DFT results

Calculations on the (11-20) surface of Mn3CoSi4 (space group R3) (slab: large) with the study of adsorption in BEEF-vdW (on RPBE's structures) yield a σ_BEEF-vdW(ΔE_ads(N)) of 0.25 eV, a σ_BEEF-vdW(ΔE_ads(O)) of 0.24 eV and a BEEF-vdW ensemble uncertainty in the adsorption energy difference between N and O of 0.17 eV.
Calculations on the (20-1) surface of Mo2As3P (space group Cm) with the study of adsorption in BEEF-vdW (on RPBE's structures) yield a σ_BEEF-vdW(ΔE_ads(N)) of 0.15 eV.